Computed values

1. pristine cubic TaN(100), distorted, full inhibitor layer of butylphosphonic acid (bound by BuPO3H2 → PC4H10O3* + ½ H2), 1.54 nm² periodic slab, molecular surface concentration 5.2 nm⁻²: r²SCAN+rVV10 (remark: this method missed its lab check on layers' densities and losses; its electronic state is in doubt; r2SCAN+rVV10's magnetism here may be an artefact) mean reaction energy per molecule -4.25 eV
2. pristine Cu(100), full inhibitor layer of butanethiol (bound by BuSH → C4H9S* + ½ H2), 1.01 nm² periodic slab, molecular surface concentration 5.9 nm⁻²: rev-vdW-DF2//r²SCAN+rVV10 (remark: r2SCAN+rVV10 missed its lab check on layers' densities and losses) mean reaction energy per molecule -1.49 eV
3. bare Ta(110), full inhibitor layer of butanethiol (bound by BuSH → C4H9S* + ½ H2), 1.23 nm² cell, 5.7 molecules per nm²: rev-vdW-DF2//r²SCAN+rVV10 (remark: r2SCAN+rVV10 missed its lab check on layers' densities and losses) mean reaction energy per molecule -2.69 eV
4. pristine W(110), full inhibitor layer of butanethiol (bound by BuSH → C4H9S* + ½ H2), 1.48 nm² periodic slab, molecular surface concentration 6.1 nm⁻²: rev-vdW-DF2//r²SCAN+rVV10 (remark: r2SCAN+rVV10 missed its lab check on layers' densities and losses) mean reaction energy per molecule -2.36 eV
5. a-HfO₂ with a surface OH coverage of 6.7 per nm², full inhibitor layer of CF3C2H4SH (bound by CF3C2H4SH + OH* → C3H4SF3* + H2O), 1.19 nm² periodic slab, molecular surface concentration 3.3 nm⁻²: rev-vdW-DF2//r²SCAN+rVV10 (remark: r2SCAN+rVV10 missed its lab check on layers' densities and losses; one patch of a glass that a learned potential made) mean reaction energy per molecule -0.09 eV
6. TiN(111), with a full layer of O in the places of the next N, and H on one O in three, full inhibitor layer of 3-hexyne (bound by hexyne + H* → C6H11*), 1.62 nm² cell, 3.1 molecules per nm²: rev-vdW-DF2//r²SCAN+rVV10 (remark: r2SCAN+rVV10 missed its lab check on layers' densities and losses) mean reaction energy per molecule -1.36 eV
7. Si₀.₅Ge₀.₅(100) surface with each dimer's Si bearing OH and its Ge bearing H, on alternate sides of the dimer row, full inhibitor layer of (dimethylamino)trimethylsilane (bound by SiMe3(NMe2) + H* → SiC3H9* + C2H7N), 1.22 nm² periodic slab, molecular surface concentration 3.3 nm⁻²: ωB97M-V//r²SCAN+rVV10 (remark: r2SCAN+rVV10 missed its lab check on layers' densities and losses) mean reaction energy per molecule -1.09 eV
8. pristine Ru(0001), full inhibitor layer of benzenethiol (bound by PhSH → C6H5S* + ½ H2), 1.57 nm² periodic slab, molecular surface concentration 1.9 nm⁻²: RPBE//r²SCAN+rVV10 (remark: r2SCAN+rVV10 missed its lab check on layers' densities and losses) mean reaction energy per molecule -1.72 eV